Task: estimate the PBEsol+SOC result for MnS2 (R-3m).
Answer: magnetization M 0.98 μ_B/atom